First-principles data

Within HSE06 hybrid DFT, near-interfacial interstitial C in a stack of nitrided SiO2 on the polar faces of 4H-SiC (1.2 Å into the amorphous SiO2 from interface 1, the Si face, (0001), of 4H-SiC against nitrided SiO2, bonded to 1 C + 1 H at charge +2, bonded to 1 C + 1 H + 2 Si at charge -2) (remark: one site in one model; a metastable level; the defect moves or rebonds away from this site; this method missed its lab check) is found to have an E_opt(-2 → -1) above E_V of 4H-SiC of 2.36 eV, a structural relaxation energy after vertical charging, q = -2 to q = -1 of 0.73 eV and a configuration coordinate displacement ΔQ for the -1/-2 transition of 1.7 amu^½ Å.